Simulation summary

1. MnPd₅ [P6̄2m]: DFT-HSE06 (remark: not the ground state; without LO-TO splitting) maximum zone-center phonon frequency (no LO-TO splitting) 207 cm-1
2. F₂Mn₂OSr₂Te₂ [I4/mmm]: sX-LDA theoretical band gap 2.77 eV